Formula; Space group; Case; Theory; Result
hexagonal ordered Ta0.5Nb0.5C; P-6m2; -; GGA-PBEsol; "elastic stiffness constant C13 151.8 GPa; elastic stiffness constant C33 740.3 GPa; elastic stiffness constant C44 64.94 GPa; Drude plasma energy ħω_p averaged over directions 5.397 eV; ab-plane unscreened plasma frequency 5.744 eV; c-axis Drude plasma frequency 4.625 eV"
tetragonal LuAu2; I4/mmm; -; GGA-PBEsol; "elastic stiffness constant C13 92.45 GPa; elastic stiffness constant C33 246.2 GPa; elastic stiffness constant C44 50.80 GPa; Drude plasma energy ħω_p averaged over directions 5.158 eV; ab-plane unscreened plasma frequency 5.193 eV; c-axis Drude plasma frequency 5.087 eV"
CuAu-I Ga0.5Al0.5As; -; [001] axis strained uniaxially by -0.8%; GGA-PBEsol; "elastic stiffness constant C13 53.33 GPa; elastic stiffness constant C33 106.8 GPa; elastic stiffness constant C44 53.18 GPa; strain energy 0.342 meV/atom; stress along the uniaxial loading direction (positive for tension) -0.590 GPa; ν_VRH 0.258"
AlB2-type VB2; -; -; GGA-PBEsol; "elastic stiffness constant C13 133.8 GPa; elastic stiffness constant C33 513.5 GPa; elastic stiffness constant C44 243.6 GPa; Drude plasma energy ħω_p averaged over directions 6.165 eV; ab-plane unscreened plasma frequency 5.879 eV; c-axis Drude plasma frequency 6.700 eV"
trigonal Ag2CuRu; P3m1; -; GGA-PBEsol; "elastic stiffness constant C13 100.6 GPa; elastic stiffness constant C33 259.1 GPa; elastic stiffness constant C44 40.16 GPa; Drude plasma energy ħω_p averaged over directions 5.982 eV; ab-plane unscreened plasma frequency 6.362 eV; c-axis Drude plasma frequency 5.140 eV"
hexagonal BaAlSi; P-6m2; -; r²SCAN; "elastic stiffness constant C13 21.57 GPa; elastic stiffness constant C33 80.92 GPa; elastic stiffness constant C44 37.57 GPa; Drude plasma energy ħω_p averaged over directions 3.367 eV; ab-plane unscreened plasma frequency 3.788 eV; c-axis Drude plasma frequency 2.305 eV"